Calculated properties

Within HISS, a regular Hf-O bond near the interface of orthorhombic Hf0.5Zr0.5O2(100) on amorphous SiO2 (0.2 Å into the orthorhombic Hf0.5Zr0.5O2 from interface 1, total charge 0, reaction: among the atoms of Hf-O + H2O, a step that breaks Hf-O, O-Si and O-H and forms O-H) (remark: one path at one site in one model; a more direct path may be much lower; not checked against measurements) is found to have an energy of the transition state relative to the neutral site alone and H2O in the gas of 0.13 eV.